formula; system; functional; remark; H-N bond length of the newly formed bond in the product [Å]; N-In bond length of the newly formed bond in the product [Å]
otherwise clean InN(10-10) surface; "reaction NH2* → NH* + H* (decomposition of an adsorbed fragment; the group's H moves to a surface N atom that is three or more bonds from its site, and its N atom bonds to a surface In atom that is two bonds from its site) at two bonded surface atoms (In-NH2 and N-H), lateral cell area of 1.61 nm²"; r2SCAN+rVV10; the surface rearranged as it relaxed; 1.02; 2.14